Calculations on Nb2CTi (R-3m, No. 166) with SevenNet-0 (machine-learned potential) yield a volume per atom of 15.1 Å3/atom. With SevenNet-l3i5 (machine-learned potential), we obtain for HfTi3O8 (C222, No. 21) (+2.25% uniaxial strain along [100]) a volume per atom of 12.4 Å3/atom. With SevenNet-l3i5+D3(BJ) (machine-learned potential), we obtain for ScIn3N4 (P3m1, No. 156) a volume per atom of 15.3 Å3/atom. With PET-OMat-S (machine-learned potential), we obtain for Pd12ZnAl3 (P4/mmm, No. 123) a volume per atom of 14.9 Å3/atom.